First-principles data

crystal  symmetry  system  functional  remark  result
Ru₂Al₃  I4/mmm  Au diffusion by exchange with a vacancy, initial configuration Au on Al site plus V(Al), ground-state pair has Au shifted to the Ru site  optB86b-vdW on r2SCAN geometries  not checked against measurements; an upper bound; activation energies built on it missed their lab check  migration barrier (within the (001) plane) 1.09 eV; upper bound on the migration barrier (in all three dimensions) 2.41 eV; top of the highest hop in which the guest moves (above the lowest guest-vacancy pair) 0.17 eV
Zr(CH₃O)(CH₃)(ads) → Zr(CH₃O)(ads) + CH₃(ads) on Al-terminated ZrAl3-type ZrAl₃(110)  -  -  rev-vdW-DF2  the saddle has no imaginary mode on a rigid slab  Zr-C distance in the transition state (breaking bond) 4.19 Å; net Bader charge on the adsorbate in the transition state -0.03 e; zero-point correction to the forward barrier -0.01 eV
near-interface O vacancy in polar-face SiO₂/4H-SiC interface model 4  -  3.3 Å into the amorphous SiO2 from interface 1, the Si face, (0001), of 4H-SiC against SiO2, total charge 0, reaction: Si-Si + a free H atom → Si• + H-Si, or a bridge of H  DFT-HSE06  one path at one site in one model; may include a change elsewhere in the stack; the start is hardly a minimum; not checked against measurements  forward barrier 0.02 eV; reaction energy (final less initial state) -2.24 eV
the transition state of the gas-phase ligand exchange TiF4 + Ga(CH3)3 → Ti(CH3)F3 + Ga(CH3)2F  -  singlet path, step 1 of 2  ωB97X-D3(BJ)  -  magnitude of the imaginary frequency 50 cm-1; total Hirshfeld charge on the first reactant's atoms -0.16 e